Calculated properties

Within rev-vdW-DF2, Al(CH3)3 adsorbed on Rh(111) precovered with 1.9 acac per nm² (1.57 nm² cell, acac: acetylacetonate) (remark: an adsorbed state may be short-lived) is found to have a total net Bader charge summed over the adsorbate atoms of 0.81 e, a ΔWF on adsorption of -0.01 eV and a highest adsorbate normal-mode frequency (harmonic approximation) of 3034 cm⁻¹.